| Formula | Space group | Theory | Remark | Highest Γ-point phonon frequency [1/cm] |
|---|---|---|---|---|
| Pt2FeTi | I4/mmm | DFT-PBEsol | without LO-TO splitting | 254 |
| CoTi3Hf3Sb2 | P-62m | hybrid DFT (HSE06) | without LO-TO splitting | 243 |